Computed values

HBr(a) → Br(a) + H(a) dissociation step on the Si-terminated (112) facet of tetragonal WSi2 / harmonic transition-state theory on r²SCAN+rVV10//rev-vdW-DF2 (remark: the same calculation in rev-vdW-DF2 missed its lab check on barriers) / log₁₀ of the forward rate constant k_f (s⁻¹) at 200 °C: 12.2 / log₁₀ of the forward rate constant k_f (s⁻¹) at 300 °C: 12.1 / log₁₀ of the forward rate constant k_f (s⁻¹) at 400 °C: 12.1 / log10 of the reverse rate coefficient in s⁻¹ per surface site at 300 °C, for unit coverages of the reacting species: -5.2 / log10 of the probability of reaction per surface impingement from the gas at 300 °C: -0.2
reaction RuO(dmbd)* → Ru(dmbd)* + O* on Ru(10-15), dmbd: 2,3-dimethylbutadiene / harmonic transition-state theory on RPBE//rev-vdW-DF2 (remark: the barrier may be too low, as DFT didn't follow the whole path) / log₁₀ of the forward rate constant k_f (s⁻¹) at 200 °C: 9.1 / log₁₀ of the forward rate constant k_f (s⁻¹) at 300 °C: 9.8 / log₁₀ of the forward rate constant k_f (s⁻¹) at 400 °C: 10.3 / log10 of the reverse rate coefficient in s⁻¹ per surface site at 300 °C, for unit coverages of the reacting species: 5.3
bond-breaking step BH3* → BH2* + hydrogen adatom on molybdenum (110) with a preadsorbed (CH3)3CN density of 2.9 nm⁻², slab area 1.75 × 10⁻¹⁴ cm² per cell / harmonic transition-state theory on optB88-vdW//rev-vdW-DF2 (remark: the same calculation in rev-vdW-DF2 missed its lab check on clean surfaces' barriers; the barrier may be too high, as the path starts above the reactants' lowest state) / log₁₀ of the forward rate constant k_f (s⁻¹) at 200 °C: 9.6 / log₁₀ of the forward rate constant k_f (s⁻¹) at 300 °C: 10.3 / log₁₀ of the forward rate constant k_f (s⁻¹) at 400 °C: 10.8 / log10 of the reverse rate coefficient in s⁻¹ per surface site at 300 °C, for unit coverages of the reacting species: 7.3
reaction Ir(EtCp)(chd)* + O* → Ir(EtCp)* + cyclo[CH(O)CHCH2CH2CHCH]* on Ir(211), chd: 1,3-cyclohexadiene / harmonic transition-state theory on r²SCAN+rVV10//rev-vdW-DF2 (remark: the same calculation in rev-vdW-DF2 missed its lab check on barriers; the path may rise further; the barrier may be too low, as DFT didn't follow the whole path; a much lower path may exist; only an estimate, as no saddle converged) / log10 of the forward reaction rate per site in s⁻¹ at unit coverages and 200 °C: -15.9 / log10 of the forward reaction rate per site in s⁻¹ at unit coverages and 300 °C: -10.7 / log10 of the forward reaction rate per site in s⁻¹ at unit coverages and 400 °C: -6.9 / log10 of the reverse rate coefficient in s⁻¹ per surface site at 300 °C, for unit coverages of the reacting species: -9.6
the reaction Rh(acac)3* → Rh(CH3C(O)CHC(CH2)O)(acac)2* + H* on Rh(111) precovered with 3.8 NH per nm², 1.57 nm² cell, acac: acetylacetonate / harmonic transition-state theory on RPBE//rev-vdW-DF2 (remark: may be too fast, as any rise to the separated fragments isn't counted; the reactant is unbound in this method, so this means little) / log₁₀ of the forward rate constant k_f (s⁻¹) at 200 °C: 12.1 / log₁₀ of the forward rate constant k_f (s⁻¹) at 300 °C: 12.4 / log₁₀ of the forward rate constant k_f (s⁻¹) at 400 °C: 12.6
splitting of chemisorbed CNH into adsorbed CN and a hydrogen adatom on Si-terminated Mo3Si(110) / harmonic transition-state theory on optB88-vdW//rev-vdW-DF2 (remark: the same calculation in rev-vdW-DF2 missed its lab check on barriers) / log₁₀ of the forward rate constant k_f (s⁻¹) at 200 °C: 3.1 / log₁₀ of the forward rate constant k_f (s⁻¹) at 300 °C: 4.6 / log₁₀ of the forward rate constant k_f (s⁻¹) at 400 °C: 5.6 / log10 of the reverse rate coefficient in s⁻¹ per surface site at 300 °C, for unit coverages of the reacting species: 9.6
the reaction Mo(NH)Cl2* → Mo(HCl)NCl* on Mo/N-terminated β-Mo2N(001) / harmonic transition-state theory on RPBE//rev-vdW-DF2 (remark: only an estimate, as no saddle converged) / log₁₀ of the forward rate constant k_f (s⁻¹) at 200 °C: -6.0 / log₁₀ of the forward rate constant k_f (s⁻¹) at 300 °C: -2.6 / log₁₀ of the forward rate constant k_f (s⁻¹) at 400 °C: -0.2 / log10 k_b(300 °C) in s⁻¹, backward reaction: 8.7
elementary step cyclo-CH(SiI2)CHCHCHCH* → (Cp)* + SiI2* on the Si termination of PtSi(011) (cell axes b < a < c) / harmonic transition-state theory on optB88-vdW//rev-vdW-DF2 (remark: the same calculation in rev-vdW-DF2 missed its lab check on barriers) / log₁₀ of the forward rate constant k_f (s⁻¹) at 200 °C: 1.2 / log₁₀ of the forward rate constant k_f (s⁻¹) at 300 °C: 3.4 / log₁₀ of the forward rate constant k_f (s⁻¹) at 400 °C: 4.9 / log10 of the reverse rate coefficient in s⁻¹ per surface site at 300 °C, for unit coverages of the reacting species: 7.6